Simulation summary

Task: estimate the HSE06 on r2SCAN geometries result for Fe on Ga's site at the Ga core of the 90° Shockley partial in GaAs (F-43m) (Burgers vector 1/6⟨112⟩, line along ⟨110⟩, glide plane (111), core structure: glide set, with the double-period reconstruction, one defect per 16.0 Å of line) (remark: not checked against measurements; includes the potential of a charged line, which depends on the cell).
Answer: charge transition level ε(+1/-1) at the dislocation core, relative to the bulk VBM 0.66 eV

Q: What does r2SCAN meta-GGA give for vacancy on the Ga sublattice at a threading edge dislocation (Burgers vector a) of gallium nitride (GaN) (P6_3mc) (Burgers vector 1/3⟨11-20⟩, line along [0001], glide plane (1-100), core structure: 5/7 ring, one defect per 10.4 Å of line) (remark: not checked against measurements)?
A: The charge transition level ε(+1/0) at the dislocation core, relative to the bulk VBM is 1.21 eV, the charge transition level ε(0/-1) at the dislocation core, relative to the bulk VBM is 1.83 eV, the Fermi level above the bulk VBM at which the defect in the bulk changes between charge states +1 and 0 is 0.06 eV, the Fermi level above the bulk VBM at which the defect in the bulk changes between charge states 0 and -1 is 1.00 eV, the Fermi level above the bulk VBM at which the defect in the bulk changes between charge states -1 and -2 is 1.33 eV and the Fermi level above the bulk VBM at which the defect in the bulk changes between charge states -2 and -3 is 1.77 eV.

Q: What does r2SCAN meta-GGA give for hydrogen interstitial at the 90-degree C-core basal-plane Shockley partial in silicon carbide (SiC) (P6_3mc) (4H polytype, Burgers vector 1/3⟨1-100⟩, line along ⟨11-20⟩, glide plane (0001), core structure: glide set, with the single-period reconstruction, one defect per 12.3 Å of line) (remark: not checked against measurements)?
A: The charge transition level ε(0/-1) at the dislocation core, relative to the bulk VBM is 1.66 eV and the Fermi level above the bulk VBM at which the defect in the bulk changes between charge states +1 and -1 is 1.35 eV.

Q: What does r2SCAN meta-GGA give for Ni dopant on the Si lattice site at the Shockley partial with 30° between its line and Burgers vector in silicon (Si) (Fd-3m) (Burgers vector 1/6⟨112⟩, line along ⟨110⟩, glide plane (111), core structure: glide set, with its core atoms paired along the line, one defect per 15.4 Å of line) (remark: not checked against measurements)?
A: The charge transition level ε(0/-1) at the dislocation core, relative to the bulk VBM is 0.40 eV, the Fermi level above the bulk VBM at which the defect in the bulk changes between charge states +1 and 0 is 0.09 eV and the Fermi level above the bulk VBM at which the defect in the bulk changes between charge states 0 and -1 is 0.42 eV.